crystal  space group  functional  theoretical energy band gap [eV]
sulvanite copper niobium sulfide  P-43m, cubic  HSE  2.6
Pd<sub>2</sub>PtCu<sub>4</sub>  R-3m, rhombohedral  r²SCAN  0.0
Gd<sub>4</sub>Y<sub>12</sub>O<sub>23</sub>  P1, triclinic  HSE  1.7
Sr16OsW7O40  P1  r²SCANh  1.4